Calculated properties

At the DFT-r2SCAN level, a Ni$_{2}$FeGe$_{3}$(301) slab (Pnma) shows a surface energy of 1.4 J/m^2. At the r2SCAN+rVV10 level, Mo$_{7}$Se$_{20}$ (P3) shows a net magnetization of 0.0 μB/atom. At the r2SCAN+U+rVV10 level, Bi2NiO5 (P212121) shows an average volume per atom of 13 Å^3/atom. At the DFT-PBEsol level, YNbCo (P4/nmm) (compare: mixture) shows a PBEsol equilibrium volume of 19.37 Å^3/atom and a PBEsol formation enthalpy ΔH$_{f}$ at 0 K of -0.152 eV atom⁻¹. At the r2SCAN+DMFT at 600 K with a fixed double counting level, Mn$_{8}$Pr$_{4}$GeSi$_{3}$C$_{4}$ (P4mm) (remark: 4f levels left out) shows a share of the density of states projected onto magnetic ions at the poorer gap edge in dynamical mean-field theory (0 if there is no gap or a wide band sets it) of 0.00 %. According to DFT-r2SCAN, RuScAu$_{2}$O$_{6}$ (Pc) has a net magnetization of 0.0 μB/atom. According to DFT-r2SCAN, Ta$_{3}$BC$_{2}$ (Pmmm) has a net magnetization of 0.0 μB/atom. According to DFT-r2SCAN, Al$_{2}$ZnSi$_{2}$ (P3) has an average volume per atom of 18 Å^3/atom. According to r2SCAN+rVV10, Sn$_{3}$MgAs$_{2}$Br$_{2}$ (R3m) has an average volume per atom of 28 Å^3/atom. At the r2SCAN+U level, IrV2O5 (Pm) shows a ρ of 7.46 g/cm³, a formation energy with respect to competing phases of 75 meV/atom and a total DOS at the Fermi energy of 0.17 per eV per atom. At the r2SCAN+rVV10 level, Hg$_{2}$Cu$_{2}$O$_{5}$ (I4$_{1}$/a) shows a formation energy of -0.4 eV atom⁻¹. At the DFT-r2SCAN level, VMg$_{5}$O$_{6}$ (P4/mmm) shows a largest atomic magnetic moment of 2.11 μB, a spontaneous magnetization of 0.00 T and a magnetic energy difference ΔE = E$_{other}$ − E$_{FM}$ (lowest-energy other order) of -265 meV per magnetic atom. At the DFT-r2SCAN level, NbGe2 (Cmcm) (no spin) shows an average volume per atom of 17 Å^3/atom. At the DFT-r2SCAN level, AuCuSe (Pnma) shows an average volume per atom of 20 Å^3/atom. At the DFT-r2SCAN level, Bi6IrO12 (R3) shows a net magnetization of 0.0 μB/atom. At the r2SCAN+rVV10 level, Heusler AlTaCo$_{2}$ shows a calculated bandgap energy of 0.0 eV.